DFT-LDA gives lithium hafnate (C2/m) (+3% biaxial strain in the (001) plane) a low-frequency dielectric constant of 23.
r2SCAN+rVV10 predicts that GeSb2S4 (R-3m) has a formation energy per atom of -0.1 eV/atom.